First-principles data

When Mg2Hg4S3Se3 (P2/m) is calculated with r2SCAN+D3(BJ) (remark: doubtful: it includes the strain energy of another functional's geometry), the formation energy from the elements is -0.58 eV atom⁻¹. When Sr3ZnAl3Si2 (P-62m) is calculated with PBEsol+D3(BJ), the formation energy from the elements is -0.34 eV atom⁻¹. When K2Li2ThO4 (C2/m, monoclinic) is calculated with DFT-r2SCAN, the calculated energy band gap is 3.75 eV. Measurements on Ni3Si (Pm-3m) find a formation enthalpy of -35.5 kcal/mol (298 K). We ran r2SCAN+rVV10 on Ni3Si (Fm-3m) (remark: doubtful: it includes the strain energy of another functional's geometry) and found that its formation energy from the elements is -0.38 eV atom⁻¹. We ran DFT-r2SCAN on Lu2IrNi3 (R-3m, rhombohedral) (in the Sc2IrNi3 lattice) and found that its mean distance to the closest neighbouring atom is 2.578 angstrom and its Lu-site bond length averaged over the 16 nearest neighbours is 2.928 angstrom. When K2LaBiTe4 (P2/m) is calculated with DFT-r2SCAN (remark: doubtful: two programs disagree under PBEsol), the conduction-band effective mass is 0.30 m_e. When Ba5N2S2 (C2/m, monoclinic) is calculated with DFT-PBEsol, the formation energy from the elements is -1.18 eV atom⁻¹. We ran WC on MgCuIn (I4mm) and found that its formation energy from the elements is 0.02 eV atom⁻¹.